[rev-vdW-DF2] BaAuSn(11-20) in P63/mmc, 7.0 Å film: work function φ = 3.5 eV
[r2SCAN meta-GGA] Hf2CoCuGe2 in P3m1: density of states N(E) averaged over approximately E_F ± 0.2 eV = 0.231 states/eV per atom
[HSE06 hybrid DFT] Zr4SnSe10, Sc_{Zr} (site 1 of 2) in a sheet, 25% Sc: calculated largest energy gap near the Fermi level = 0.978 eV, calculated energy gap between occupied and unoccupied states = 0.000 eV
[HSE06 hybrid DFT] CsRbSb2S4 in C2, neutral Rb vacancy, 32-atom cell: calculated largest energy gap near the Fermi level = 2.441 eV, calculated energy gap between occupied and unoccupied states = 0.000 eV